With HSE06, we obtain for Ca2YO3 (P-3m1) (remark: without LO-TO splitting) a maximum zone-center phonon frequency (no LO-TO splitting) of 453 1/cm.
With MACE-MPA-0 (machine-learned potential), we obtain for Y6IrO12 (R-3) (remark: without LO-TO splitting) a maximum zone-center phonon frequency (no LO-TO splitting) of 626 1/cm.